{"formula": "hexagonal ZrRhAu", "sg": "P6_3/mmc", "xc": "r²SCAN", "plasma frequency [eV]": 3.98, "rms Fermi velocity [×10⁵ m/s]": 4.01, "resistivity times mean free path [×10⁻¹⁶ Ω m²]": 14.0, "lowest plasma frequency [eV]": 3.87, "highest plasma frequency [eV]": 4.19, "resistivity times mean free path along best axis [×10⁻¹⁶ Ω m²]": 11.5}